DFT results

Task: estimate the r2SCAN+rVV10 result for the (100) surface plane of tetragonal hafnium diantimonide (space group P4/nmm).
Answer: WF 4.9 eV

Task: estimate the r2SCAN result for the (221) surface plane of cubic AgWO3 (space group Pm-3m).
Answer: WF 4.4 eV

Task: estimate the r2SCAN result for the (10-10) surface plane of rhombohedral Ti3Mo2Ru2 (space group R-3m).
Answer: WF 3.8 eV

Q: What does r2SCAN give for the (001) surface of Au5Zn (space group C2/m)?
A: The WF is 5.2 eV.

Task: estimate the r2SCAN result for the (111) surface plane of cubic NiZn3 (space group Pm-3m) (no spin).
Answer: WF 4.7 eV

Task: estimate the r2SCAN+rVV10 result for the (110) surface plane of cubic Cu3AsS4 (space group P-43m).
Answer: WF 5.3 eV

Task: estimate the PBEsol result for the (001) surface plane of orthorhombic La2AcS4 (space group Cmcm).
Answer: WF 3.3 eV

Task: estimate the r2SCAN result for the (100) surface plane of cubic Ti6Fe7Al16 (space group Fm-3m).
Answer: WF 4.3 eV

Task: estimate the r2SCAN result for the (001) surface plane of monoclinic Ta2V2C3 (space group C2/m).
Answer: WF 3.8 eV

Q: What does r2SCAN give for the (0001) surface of Ti12Pt2C6N5 (space group R-3m)?
A: The WF is 4.3 eV.

Task: estimate the PBEsol result for the (0001) surface plane of rhombohedral Hg3Ti6N4 (space group R-3m).
Answer: WF 4.6 eV

Q: What does r2SCAN give for the (101) surface plane of monoclinic Ni5Ge3 (space group C2/c) (no spin)?
A: The WF is 4.9 eV.

Task: estimate the r2SCAN+rVV10 result for the (0001) surface plane of rhombohedral K4Zr3Se6 (space group R-3m).
Answer: WF 3.0 eV

Q: What does r2SCAN+rVV10 give for the (113) surface of Rh5AgIn6 (space group Pmmm)?
A: The WF is 4.7 eV.

Q: What does r2SCAN+rVV10 give for the (10-2) surface of MoS3 (space group P21/m)?
A: The WF is 4.8 eV.

Task: estimate the PBEsol result for the (0001) surface plane of trigonal RuSn4Te2 (space group P-3m1).
Answer: WF 4.6 eV